[HISS] O_i near the a-La2O3/a-SiO2 interface, 5.3 Å into the amorphous La2O3 from interface 1, bonded to 3 La + 1 O at charge +2, bonded to 4 La at charge -2 (remark: one site in one model; a metastable level in HSE06; includes a wider rearrangement of the stack; the defect moves or rebonds away from this site; the same calculation in HSE06 missed its lab check): defect level (-1/-2) above E_V of a-La2O3 = 1.49 eV